Calculated properties

Within r2SCAN+rVV10, CoCp(CO)2 adsorbed on a free monolayer of MoS2 (coverage 0.72 per nm², intact) (remark: not checked against measurements) is found to have an adsorption energy (negative if bound) of -0.53 eV. Within scalar-relativistic Hartree-Fock, a single gas-phase pair of neutral Ru and Tl atoms (lowest unrestricted SCF solution located) (remark: unlike r2SCAN's) is found to have a net number of unpaired spins (1.6 Å apart) of 3 and a net number of unpaired spins (2.2 Å apart) of 5. Within LAK on r2SCAN geometries, an O atom (bonded to 2 In and 1 Ga at 1.93 to 2.19 Å) in amorphous InGaZnO_x (In/Ga/Zn molar ratio 2/1/3) (non-defective cell, melt-quench realization 2) (remark: such values missed their lab check; a learned potential made the glass) is found to have a quadrupole coupling C_Q of ¹⁷O of 3.01 MHz. Within rev-vdW-DF2, a single C-for-Si substitution 3.0 Å under the mixed Co–Si termination of CoSi(100) (carbon relaxes away from the ideal site) is found to have a height of C above the clean surface's top atoms of -2.30 Å, a displacement of C from the lattice site of 0.91 Å, a distance from C to the nearest Co of 1.81 Å, a distance from C to the nearest Si of 2.21 Å, a Bader charge of C of -0.79 e and a largest displacement of a host atom of 0.29 Å. Within r²SCAN, an O atom (bonded to 4 In; 3.40 Å from the defect) at an O vacancy holding one H (charge -1; as H on metal; the missing O was bonded to 3 In and 1 Ga; nearest metals Ga at 1.6 Å, In at 2.3 Å, In at 2.6 Å, In at 3.0 Å and In at 3.6 Å) in amorphous In-Ga oxide (In:Ga = 3:1) (remark: not checked against measurements; a learned potential made the glass; it may ionize in a larger cell; metals trap two of the electrons, and in HSE06 such forms are almost never as stable as charge +1; without the cell's charged background, about 0.2 eV higher per unit of positive charge; with the core hole its sign may differ) is found to have an initial-state O 1s binding-energy shift (relative to its element's mean in the defect-free film) of -0.22 eV and an initial-state O 1s binding-energy shift (relative to the same atom without the defect) of -0.02 eV. Within HSE06 on r2SCAN geometries, an H atom (neighbours Zn at 1.66 Å (which has 3 O), In at 2.07 Å (5 O); nearest O at 2.55 and 2.58 Å) at interstitial H (charge -1; as H on metal; nearest metals Zn at 1.7 Å, In at 2.1 Å, Ga at 2.2 Å, In at 3.2 Å and In at 3.7 Å) in amorphous InGaZnO_x (In/Ga/Zn molar ratio 4/1/1) (remark: such values missed their lab check, which had only other elements; a learned potential made the glass; usually not the lowest form at this charge; includes a lasting rearrangement of the glass) is found to have a quadrupole coupling C_Q of ²H of 0.054 MHz and a field-gradient asymmetry η of 0.50. interstitial C at the Σ5 (310)[001] symmetric tilt grain boundary in CsCl-type NiAl (1.29 solute atoms per nm²) was studied in r²SCAN (remark: not checked against measurements), where its segregation energy from the same sort of site in bulk NiAl (negative if bound) (most stable site) equals -2.00 eV. cyclo[C(CHCH2)CHCHCHCHCH]* + * → cyclo[C(CHCH)CHCHCHCHCH]* + H* over Mo(321) was studied in r2SCAN+rVV10//rev-vdW-DF2 (remark: not checked against measurements), where its reaction energy (each species adsorbed separately) equals -0.31 eV.